DFT (PBEsol) run on ordered CsCl0.5I0.5 (space group R-3m) (remark: without LO-TO splitting) finished: maximum zone-center phonon frequency (no LO-TO splitting) = 105 cm^-1
r2SCAN+rVV10 run on ordered Ta2.5Nb2.5N6 (space group P321), constrained to the Ta5V5N12 lattice finished: calculated E_g = 0.00 eV
GW (G₀W₀@PBE) run on ordered Ge0.5Si0.5O2 (space group Cmmm), P = 6 GPa finished: calculated E_g = 5.55 eV
DFT (r2SCAN) run on NiCu3 (space group R-3m) (remark: doubtful: it includes the strain energy of another functional's geometry) finished: E_f = 0.02 eV per atom